Calculated properties

PBEsol gives P incorporated on the C sublattice (site 2 of 6) in trigonal SnSi5C6 (P3m1, no. 156) (1 of 24 replaced) (remark: doubtful) a M_tot per cell of 0.250 μ_B and a largest single-site spin moment (m_max) of 0.007 μ_B.

PBE predicts that tetragonal CdIn2Se4 (I-42m, no. 121) has an a of 5.876 angstrom, a unit-cell parameter c of 12.12 angstrom, a theoretical density of 5.222 g/cm³, a mean NN distance of 2.645 angstrom and a shortest interatomic distance of 2.638 angstrom. Experimentally, CdIn2Se4 (tetragonal pseudocubic, P-42m) has a density of 5.54 g/cm³.

PBE predicts that the (11-20) facet of wurtzite InP (8.3-Å-thick slab) (remark: doubtful: it includes the strain energy of another functional's geometry) has a surface formation energy of 0.5 J/m2. Experiment gives InP (F-43m) a surface energy of 0.86 J/m² ((110) face, fracture surface energy).

SevenNet-l3i5 (machine-learned potential) gives tetragonal Ba4F4I3Cl (I4mm, no. 107) a Hill shear modulus of 9.59 GPa, a Hill Young's modulus EH of 24.39 GPa, a Γ-point frequency of the computational cell's topmost phonon branch of 270.5 1/cm, an excess enthalpy over a mechanical mixture of P4/nmm BaFI and P4/nmm BaFCl of 12.00 meV atom⁻¹, a ν_VRH of 0.271 and a polycrystalline longitudinal sound velocity of 2.512 km/s.

PBE predicts that the (110) facet of cubic NiMg (Pm-3m, no. 221) (12.8-Å-thick slab) has a density of electronic states g(E) within roughly 0.2 eV on either side of the Fermi level of 0.531 states/eV per atom.

PBEsol gives the (100) facet of orthorhombic ZrNiSi2 (Pmn21, no. 31) (7.7-Å-thick slab) a surface formation energy of 1.6 J/m2.

PBE predicts that Si4SnGe3 (Pm-3m) (remark: doubtful: the cell and its end members may not have kept one structure) has an excess enthalpy over a mechanical mixture of Fm-3m SiSn and Fm-3m SiGe of 42.59 meV atom⁻¹.

PBEsol predicts that As incorporated on the Si sublattice (3-fold site) in trigonal WRuSi (P31m, no. 157) (1 of 9 replaced) has a ΔE_sub of 1.0 eV.

PW91 predicts that the (110) facet of tetragonal InLiO (P4/mmm, no. 123) (4.3-Å-thick slab) has a vacuum work function of 3.8 eV.

PBEsol gives the (11-20) facet of trigonal GaAlNAs (P3m1, no. 156) (5.4-Å-thick slab) an electron affinity χ of 4.7 eV.

r2SCAN predicts that the (110) surface of RuNi (P4/mmm) (10.9 Å film) has a density of electronic states g(E) within roughly 0.2 eV on either side of the Fermi level of 1.384 states/eV per atom.

PBE predicts that monoclinic Sc2TiSiO7 (Cm, no. 8) (remark: doubtful) has a hole conductivity effective mass (directional harmonic mean) of 4.654 m_0.

r2SCAN predicts that tetragonal K2PtCl4 (P4/mmm, no. 123) has an a of 7.033 angstrom and a unit-cell parameter c of 4.128 angstrom. Experimentally, it has a = 6.99, c = 4.13 Å (K2PtCl4 type).

HSE06@PBE gives the (001) facet of scheelite CaWO4 (5.8-Å-thick slab) an electron affinity χ of 2.7 eV.

HSE06@PBE predicts that the (010) facet of monoclinic GeSiO4 (P21/c, no. 14) (8.6-Å-thick slab) has an E_vac − E_VBM of 9.8 eV.

B3LYP gives orthorhombic Cu3VSe2S2 (Cmm2, no. 35) (remark: doubtful: it includes the strain energy of another functional's geometry) an excess enthalpy over a mechanical mixture of P-43m Cu3VS4 and P-43m Cu3VSe4 of -1.018 meV atom⁻¹.